Computed values

monoclinic MoPt₂S₁₂Ti₂W (space group #5) | r²SCAN+rVV10 | electronic DOS in a window of about ±0.4 eV centered on the Fermi energy 0.371 states/eV per atom | spin polarization around the Fermi energy -10.25 % | highest spin moment of any atom 1.579 μB
Ba4BiO6 (space group R-3c), -2.4% biaxial strain in the (10-10) plane | HSE06 | electronic DOS in a window of about ±0.4 eV centered on the Fermi energy 0.227 states/eV per atom | strain energy per atom 10.12 meV atom⁻¹ | average in-plane normal stress (+ tensile, − compressive) -3.711 GPa
tetragonal CCdMnTi₂ (space group #139), on the lattice of Sc2MnCdC | HSE12s | electronic DOS in a window of about ±0.4 eV centered on the Fermi energy 0.404 states/eV per atom | spin polarization around the Fermi energy 14.92 % | highest spin moment of any atom 3.853 μB
rhombohedral Cr₂N₈Sr₃ (space group #166) | PBEsol | electronic DOS in a window of about ±0.4 eV centered on the Fermi energy 0.437 states/eV per atom | spin polarization around the Fermi energy 1.83 % | highest spin moment of any atom 0.694 μB
orthorhombic CoGeZr (space group #62), -2% uniaxial strain along [010] | HISS | electronic DOS in a window of about ±0.4 eV centered on the Fermi energy 0.456 states/eV per atom
Ni2Si (space group Pnma), +2% uniaxial strain along [010] | SCAN+rVV10 | electronic DOS in a window of about ±0.4 eV centered on the Fermi energy 0.405 states/eV per atom
orthorhombic Nb₂ReS₈W (space group #38) | GFN1-xTB (tight binding) | electronic DOS in a window of about ±0.4 eV centered on the Fermi energy 0.566 states/eV per atom
orthorhombic Ag₂Cu₂Pd₅Sn₃ (space group #44), +1.2% uniaxial strain along [001] | r2SCAN | electronic DOS in a window of about ±0.4 eV centered on the Fermi energy 0.358 states/eV per atom | strain energy per atom 0.294 meV atom⁻¹ | longitudinal stress in uniaxial tension (+) or compression (−) 0.460 GPa
Ti2FeIr2PdZnGa (space group I212121), -1.2% uniaxial strain along [100] | vdW-DF2 | electronic DOS in a window of about ±0.4 eV centered on the Fermi energy 0.364 states/eV per atom | spin polarization around the Fermi energy 8.29 % | highest spin moment of any atom 0.444 μB
monoclinic CCrHfN (space group #14) | AM05 | electronic DOS in a window of about ±0.4 eV centered on the Fermi energy 0.511 states/eV per atom | spin polarization around the Fermi energy 53.73 % | highest spin moment of any atom 2.359 μB
Ta4ReTe10 (space group Cm) | r2SCAN | electronic DOS in a window of about ±0.4 eV centered on the Fermi energy 0.466 states/eV per atom
Cu8In3Sn (space group R3m) | r²SCAN+SOC | electronic DOS in a window of about ±0.4 eV centered on the Fermi energy 0.218 states/eV per atom
Mo2NbSnS8 (space group Amm2), -1.6% uniaxial strain along [001] | HSE12 | electronic DOS in a window of about ±0.4 eV centered on the Fermi energy 0.201 states/eV per atom
Mn4FeRu3Ni4Al4 (space group P-43m), on the lattice of Mn4FeRu3Ni4Ga4 | HSE06 | electronic DOS in a window of about ±0.4 eV centered on the Fermi energy 0.190 states/eV per atom | spin polarization around the Fermi energy 45.16 % | highest spin moment of any atom 4.069 μB
tetragonal Al₇Co₂Ni₃Pt₂ (space group #123), -2% biaxial strain in the (001) plane | PBEsol | electronic DOS in a window of about ±0.4 eV centered on the Fermi energy 0.412 states/eV per atom | strain energy per atom 3.808 meV atom⁻¹ | average in-plane normal stress (+ tensile, − compressive) -2.994 GPa
tetragonal NbSeTa (space group #99), P4mm order with 27% unlike pairs | HSE06+D3(BJ) | electronic DOS in a window of about ±0.4 eV centered on the Fermi energy 0.472 states/eV per atom
Sn2Si4C3Ge3 (space group Pmm2), +2% biaxial strain in the (010) plane | LDA | electronic DOS in a window of about ±0.4 eV centered on the Fermi energy 0.045 states/eV per atom
Pd4In3Sn3 (space group P2/c) | HSE06 | electronic DOS in a window of about ±0.4 eV centered on the Fermi energy 0.297 states/eV per atom
Sr4In3AuN4 (space group I4mm), -1.5% biaxial strain in the (001) plane | r2SCAN | electronic DOS in a window of about ±0.4 eV centered on the Fermi energy 0.316 states/eV per atom | strain energy per atom 4.046 meV atom⁻¹ | average in-plane normal stress (+ tensile, − compressive) -2.093 GPa
NbCo2 (space group P63/mmc), +0.8% biaxial strain in the (0001) plane | rVV10 | electronic DOS in a window of about ±0.4 eV centered on the Fermi energy 1.487 states/eV per atom | spin polarization around the Fermi energy -5.36 % | highest spin moment of any atom 0.550 μB
Ni4B3 (space group Pnma), at 3 GPa | PBEsol | electronic DOS in a window of about ±0.4 eV centered on the Fermi energy 0.339 states/eV per atom
tetragonal Cu₃Fe₆Ni₂Pd (space group #123), -2.25% biaxial strain in the (001) plane | HISS | electronic DOS in a window of about ±0.4 eV centered on the Fermi energy 0.357 states/eV per atom | spin polarization around the Fermi energy -43.18 % | highest spin moment of any atom 3.276 μB
Ga3Al3N5P (space group Pmm2), -1.5% uniaxial strain along [010], other dimensions held | LDA | electronic DOS in a window of about ±0.4 eV centered on the Fermi energy 0.043 states/eV per atom
monoclinic Au₃Co₃Sn₂ (space group #6), +2% uniaxial strain along [010] | HSE06 | electronic DOS in a window of about ±0.4 eV centered on the Fermi energy 0.271 states/eV per atom | highest spin moment of any atom 1.900 μB